With DFT (r2SCAN), we obtain for a Ga atom (bonded to 4 O at 1.78 to 1.88 Å) in amorphous GaZnO_x (Ga/Zn = 1/1) (defect-free, quenched sample 4) (remark: such values missed their lab check; a learned potential made the glass) a C_Q(⁷¹Ga) of -16.0 MHz and an EFG asymmetry parameter η of 0.39.
Calculations on a Ga atom (with a share of the trapped electrons; neighbours O at 1.87, 1.91 and 1.91 Å; nearest metal Ga at 2.49 Å; 1.65 Å from the defect) at an O vacancy holding one H (charge -1; as H on metal; the missing O was bonded to 3 Ga; nearest metals Ga at 1.4 Å, Ga at 1.7 Å, Ga at 2.1 Å, Ga at 3.1 Å and Ga at 3.5 Å) in non-crystalline Ga2O3 with HSE06 on r²SCAN geometries (remark: such values missed their lab check; a learned potential made the glass; metals trap two of the electrons) yield a C_Q(⁷¹Ga) of -11.8 MHz and an EFG asymmetry parameter η of 0.32.
Calculations on a Ga atom (with a share of the trapped electrons; neighbours O at 1.84, 1.91 and 2.28 Å; nearest metal Zn at 2.36 Å; 3.2 Å from the defect) at interstitial H (charge -1; as a hydroxyl; nearest metals Ga at 2.4 Å, Zn at 2.5 Å, Zn at 2.6 Å, Zn at 2.6 Å and Ga at 2.7 Å) in amorphous GaZnO_x (Ga/Zn = 2/1) with LAK on r²SCAN geometries (remark: such values missed their lab check; a learned potential made the glass; metals trap two of the electrons; includes a lasting rearrangement of the glass) yield a C_Q(⁷¹Ga) of 43.6 MHz and an EFG asymmetry parameter η of 0.86.
Calculations on a Ga atom (bonded to 6 O at 1.95 to 2.08 Å) in amorphous InGaO_x (In/Ga = 1/5) (defect-free, quenched sample 7) with HSE06 on r²SCAN geometries (remark: such values missed their lab check; a learned potential made the glass) yield a C_Q(⁷¹Ga) of 15.2 MHz.
Calculations on a Ga atom (bonded to 5 O; 3.58 Å from the defect) at interstitial H (charge +1; as a hydroxyl; nearest metals Ga at 2.5 Å, Ga at 2.6 Å, Ga at 2.6 Å, Ga at 2.7 Å and Ga at 3.3 Å) in amorphous GaZnO_x (Ga/Zn = 5/1) with LAK on r²SCAN geometries (remark: such values missed their lab check; a learned potential made the glass; includes a lasting rearrangement of the glass) yield a C_Q(⁷¹Ga) of 14.9 MHz.